We ran r2SCAN+rVV10 on the (101) surface of Mn3Ni2 (P4/mmm) (10.8 Å film) and found that its work function is 3.84 eV.
We ran r2SCAN meta-GGA on a neutral H interstitial in AuNbS3 (Cmcm) (30-atom cell) and found that its maximum atomic displacement in the host lattice is 0.121 Å.
When TaSi₂C₃(100) (I-4m2) (thickness t = 4.8 Å) is calculated with MS1, the work function is 4.42 eV.
When K₂NiCl₄(001) (I4/mmm) (thickness t = 15.0 Å) is calculated with AM05 (remark: doubtful), the work function is 3.90 eV.
We ran r2SCAN meta-GGA on a neutral Hf vacancy in HfNbN₂ (Pbcm) (32-atom host supercell) and found that its average outward displacement of the defect's nearest neighbors is 0.086 Å and its maximum atomic displacement in the host lattice is 0.106 Å.
We ran DFT (PBEsol) on a neutral Ge vacancy (next to 3 Ge and 1 Sn) in ordered Sn₀.₄Ge₀.₆ (Cm) (30-atom host supercell) (remark: doubtful: a label or description may not fit the structure that was computed) and found that its density of states N(E) averaged over approximately E_F ± 0.4 eV is 0.250 states/eV per atom.
We ran DFT (PBEsol) on Ir₃RhAl₄(100) (I4/mmm) (thickness t = 4.2 Å) and found that its theoretical band gap E_g is 0.00 eV.
When a substitutional S impurity at the N site (site 1 of 2) in ScHf₅N₆ (C2/m) (substitution level 1/18) is calculated with DFT (PBEsol), the density of states N(E) averaged over approximately E_F ± 0.4 eV is 0.302 states/eV per atom.
We ran r2SCAN meta-GGA on ordered W₀.₅Mo₀.₅AlN₂ (P3m1) and found that its cell volume per atom is 11.1 Å^3/atom.
We ran r2SCAN meta-GGA on ordered ZnSnAs₀.₂₅P₁.₂₅Sb₀.₅ (P1) and found that its average distance d_avg from P to the 4 nearest atoms is 2.469 Å.
When a neutral Ga vacancy (7-fold site) in BaCo₂Ga₃ (Cmcm) (24-atom host supercell) is calculated with DFT (PBEsol), the average outward displacement of the defect's nearest neighbors is -0.020 Å and the maximum atomic displacement in the host lattice is 0.226 Å.
We ran r2SCAN+D3(BJ)+SOC on ordered Cd₀.₆Zn₀.₄S₀.₄Te₀.₆ (R3m) (remark: doubtful: it includes the strain energy of another functional's geometry) and found that its formation enthalpy is -0.59 eV per atom.
We ran HSE06 hybrid DFT on La4O (R-3m) and found that its density of states N(E) averaged over approximately E_F ± 0.4 eV is 0.909 states/eV per atom.
We ran mBEEF on As substituting for O in hexagonal LiO (P63/mmc) (2.78% As) and found that its theoretical energy gap between occupied and unoccupied states is 0.000 eV.
When a neutral Pd vacancy in RuPt₆Pd (P4/mmm) (32-atom host supercell) is calculated with r2SCAN+SOC, the density of states N(E) averaged over approximately E_F ± 0.4 eV is 1.292 states/eV per atom.
We ran HSE06 hybrid DFT on Sr4SbBr5 (C2/m) and found that its formation enthalpy is -2.09 eV per atom.
When Mg7ZnO8 (Cm) is calculated with HSE12, the theoretical largest spacing between adjacent energy levels near the Fermi level is 5.159 eV and the theoretical energy gap between occupied and unoccupied states is 5.159 eV.
We ran r2SCAN meta-GGA on a substitutional Cd impurity at the In site in Rh₂PtIn (I4/mmm) (substitution level 1/8) and found that its lattice parameter a is 4.026 Å, its cell length c is 7.629 Å, its ⟨d_NN⟩ (dopant site, 12-fold coordination) is 2.802 Å and its per-atom volume change ΔV/V_0 is -0.134 %.
When ScZr₇ (Immm) is calculated with r2SCAN+SOC, the density of states N(E) averaged over approximately E_F ± 0.2 eV is 0.657 states/eV per atom.
When P substituting for S in KN2O2SF5 (P21/m) (1 in 4) is calculated with r2SCAN+D3(BJ), the substitution energy is -4.68 eV.
We ran OFR2 on Pd₃Cu₂In (Cmmm) (remark: doubtful: it includes the strain energy of another functional's geometry) and found that its formation enthalpy is -0.31 eV per atom.
When InAu₂SbBi₂(11-20) (R3m) (thickness t = 4.7 Å) is calculated with BLYP, the valence band maximum below the vacuum level is 3.61 eV.
We ran DFT (PBEsol) on a substitutional Pd impurity at the Si site (site 1 of 2) in keatite (silica) (substitution level 1/12) and found that its substitution energy is 10.43 eV.
When a neutral Ba self-interstitial in Ba₂Mg₄GaSn₃ (P-4m2) (30-atom host supercell) is calculated with r2SCAN+SOC, the density of states N(E) averaged over approximately E_F ± 0.4 eV is 0.232 states/eV per atom.
We ran HLE16 on InGa₂P₂Sb (Imm2) and found that its theoretical direct gap E_g,dir is 0.373 eV.
We ran vdW-DF3-opt1 on a substitutional W impurity at the vanadium site in TiVMo₆ (P4/mmm) (substitution level 1/4) (remark: doubtful: it includes the strain energy of another functional's geometry) and found that its substitution energy is 0.14 eV.
When W₂RuIr (C2/m) is calculated with PET-OMAD-S (machine-learned potential), the transverse elastic wave velocity in the polycrystal is 2.820 km s⁻¹ and the Θ_D (elastic) is 383.4 K.
When Mo₂AlC (R3m) is calculated with MACE-MPA-0 (machine-learned potential), the min. optical phonon freq. at Γ (imag. as negative) is 124.2 1/cm.
When SrAuSbSe₃(010) (P2₁/m) (thickness t = 8.0 Å) is calculated with rMS-RPBEl, the valence band maximum below the vacuum level is 4.78 eV.
We ran r2SCAN meta-GGA on a substitutional Hf impurity at the Cu site in BaCu₂O₂ (I4₁/amd) (substitution level 1/12) (remark: doubtful) and found that its total spin moment per cell is 0.408 Bohr magnetons and its maximum local spin moment is 0.100 Bohr magnetons.
We ran DFT (PBEsol) on MgSc₃In₂(10-10) (P-3m1) (thickness t = 12.9 Å) and found that its density of states N(E) averaged over approximately E_F ± 0.2 eV is 0.981 states/eV per atom.
We ran DFT-LDA on In substituting for Sc (site 1 of 2) in YSc4AlN6 (Pmmm) (1 in 8) (remark: doubtful: it includes the strain energy of another functional's geometry) and found that its substitution energy is 4.73 eV.